DFT results

Rh4InAs3 in Imm2
functional: r²SCAN
mean Bader charge (Rh): -0.22 e
mean Bader charge (In): 0.74 e
mean Bader charge (As): 0.05 e

Y2MgSn9 in P4/mmm
functional: r²SCAN
field gradient Vzz (Y): 0.33 ×10²¹ V/m²
field gradient's asymmetry (Y): 0.00
field gradient Vzz (Mg): 0.15 ×10²¹ V/m²
field gradient's asymmetry (Mg): 0.00
quadrupole coupling size (Mg): 0.723 MHz
highest NQR line (Mg): 0.217 MHz

Ba2Pd4GaSn in P-3m1
functional: r²SCAN
interband ε2 (0.5 eV): 32
interband ε2 (0.75 eV): 12
interband ε2 (1 eV): 11
interband ε2 (1.25 eV): 10
interband ε2 (1.5 eV): 7.3
interband ε2 (2 eV): 7.4

AgPSe4 in C2/c
functional: r2SCAN+rVV10 shifted to the HSE06 gap
refractive index at long wavelengths: 2.73
electronic permittivity: 7.43
refractive index at 589 nm: 3.15
birefringence at long wavelengths: 0.397
birefringence at 589 nm: 0.463
onset of direct absorption at 1 per μm: 1.73 eV